First-principles data

## Fe$_{2}$P$_{2}$O$_{7}$ in #12, (0 1 0) surface plane, 8.0 Å film
HSE06 results
remark: doubtful: the cells may differ in a second way, such as a distortion that only some of them made, so their differences needn't come from the stated change
conduction band minimum below the vacuum level: 2.2 eV

## Pb3Sn2S5 in C2/m, (010) surface, 8.2 Å film
PBEsol results
conduction band minimum below the vacuum level: 3.5 eV

## UCaO$_{4}$ in #166, neutral fluorine at an interstitial site (F$_{\mathrm{i}}$), 24-atom cell
M06-SX results
calculated max. energy gap near E$_{F}$: 3.060 eV
calculated highest occupied to lowest unoccupied eigenvalue gap: 0.945 eV
total spin moment m$_{s}$ of the cell: 1 μB
highest spin magnetic moment among all atomic sites: 0.565 μB

## Ni$_{8}$P in #139, (1 1 0) surface plane, 10.3 Å film
HSE12s results
remark: doubtful
WF: 4.3 eV

## beta-Nb$_{2}$C, bismuth dopant on a niobium site (Bi$_{\mathrm{Nb}}$), 1 in 18
LDA results
remark: doubtful: it includes the strain energy of another functional's geometry
substitution energy: 4.4 eV

## Lu$_{3}$In$_{3}$Te$_{5}$Se in #8
PET-OMAD-S (machine-learned potential) results
E$_{form}$: -0.8 eV/atom

## TiPt in #123, (1 1 0) surface plane, 5.9 Å film
r²SCAN results
average DOS within approximately ±0.2 eV of the Fermi level: 1.495 states/eV per atom

## V$_{4}$Mo, film, in (0001) orientation,, about 9 Å thick ({111} on the underlying cubic axes)
HSEsol results
WF: 3.7 eV